{"formula": "amorphous-phase HfOF₂", "case": "reaction Hf(PMe3)2* + 4 F* → Hf vacancy + HfF4(PMe3)2(g) at a top Hf atom (originally bonded to 6 F), lateral cell area of 1.39 nm²", "xc": "ωB97M-V//r²SCAN+rVV10", "remark": "not checked against measurements; a state may be metastable; one site of one small amorphous model", "desorption energy (E_des) of the etch product [eV]": 3.79}
{"formula": "F-covered monoclinic ZrO₂(1̄11), 18.0 F atoms/nm²", "case": "reaction Zr(NH3)* + 4 F* → Zr vacancy + ZrF4(NH3)(g) at a top Zr atom (originally bonded to 6 F; already out on the surface, 6.4 Å from its lattice site), 1.33 nm² supercell with the surface rebuilt", "xc": "HSE06-D3(BJ)//r²SCAN+rVV10", "remark": "not checked against measurements; includes a rearrangement of the surface; the surface has many rebuilt forms, and lower ones may exist; the surface is metastable, as it has a lower form", "desorption energy (E_des) of the etch product [eV]": 2.74}
{"formula": "(011̄2) GaF₃ at the fivefold site", "case": "reaction Ga(tfac)2* + F* → Ga vacancy + GaF(tfac)2(g) (tfac = trifluoroacetylacetonate) at a top Ga atom (originally bonded to 5 F), lateral cell area of 2.01 nm²", "xc": "r²SCAN+rVV10", "remark": "not checked against measurements; a state may be metastable", "desorption energy (E_des) of the etch product [eV]": 4.41}
{"formula": "LaF₃(0001)", "case": "reaction La(CF3COO)3* → La vacancy + La(CF3COO)3(g) at a top La atom (originally bonded to 9 F), lateral cell area of 1.33 nm²", "xc": "r²SCAN+rVV10", "remark": "not checked against measurements", "desorption energy (E_des) of the etch product [eV]": 6.90}
{"formula": "ZnF2(110) with one added ZnF2 unit", "case": "reaction Zn(Me2amd)2* → Zn(Me2amd)2(g) (Me2amd = N,N'-dimethylacetamidinate) at the added Zn atom (originally bonded to 5 F), 1.65 nm² cell", "xc": "RPBE//r²SCAN+rVV10", "remark": "not checked against measurements", "desorption energy (E_des) of the etch product [eV]": -0.07}
{"formula": "α-AlF3(01-12) at its sixfold site", "case": "reaction Al(NMe2)3* → Al vacancy + Al(NMe2)3(g) at a top Al atom (originally bonded to 6 F), 1.92 nm² cell", "xc": "ωB97M-V//r²SCAN+rVV10", "remark": "not checked against measurements", "desorption energy (E_des) of the etch product [eV]": 5.12}
{"formula": "CaF2(111)", "case": "reaction Ca(OCH3)2* → Ca vacancy + Ca(OCH3)2(g) at a top Ca atom (originally bonded to 7 F), 1.52 nm² cell", "xc": "rev-vdW-DF2//r²SCAN+rVV10", "remark": "not checked against measurements", "desorption energy (E_des) of the etch product [eV]": 5.72}
{"formula": "fluorinated bixbyite Y2O3(111), with 3.1 F per nm²", "case": "reaction Y(NMe2)* + 2 F* → Y vacancy + YF2(NMe2)(g) at a top Y atom (originally bonded to 3 O and 3 F), 1.94 nm² cell", "xc": "RPBE//r²SCAN+rVV10", "remark": "not checked against measurements", "desorption energy (E_des) of the etch product [eV]": 4.90}
{"formula": "SnF₄(001)", "case": "reaction Sn(PEt3)* + 4 F* → Sn vacancy + SnF4(PEt3)(g) at a top Sn atom (originally bonded to 6 F), lateral cell area of 1.65 nm²", "xc": "RPBE//r²SCAN+rVV10", "remark": "not checked against measurements; a state may be metastable", "desorption energy (E_des) of the etch product [eV]": 1.94}
{"formula": "fluorinated β-phase Ga₂O₃(010) with 11.6 F per square nanometre", "case": "reaction Ga(en)* + 3 F* → Ga vacancy + GaF3(en)(g) (en = ethylenediamine) at a top Ga atom (originally bonded to 3 F and 2 O), lateral cell area of 1.37 nm²", "xc": "rev-vdW-DF2//r²SCAN+rVV10", "remark": "not checked against measurements; the surface is metastable, as it has a lower form", "desorption energy (E_des) of the etch product [eV]": 5.14}
{"formula": "HfF₄(1̄11)", "case": "reaction Hf(OCH3)2* + 2 F* → Hf vacancy + HfF2(OCH3)2(g) at a top Hf atom (originally bonded to 6 F), lateral cell area of 1.78 nm²", "xc": "HSE06-D3(BJ)//r²SCAN+rVV10", "remark": "not checked against measurements; a state may be metastable", "desorption energy (E_des) of the etch product [eV]": 3.28}
{"formula": "MgCl₂(101̄4)", "case": "reaction Mg(CH3COO)2* → Mg vacancy + Mg(CH3COO)2(g) at a top Mg atom (originally bonded to 5 Cl), lateral cell area of 1.56 nm²", "xc": "r²SCAN+rVV10", "remark": "not checked against measurements", "desorption energy (E_des) of the etch product [eV]": 3.30}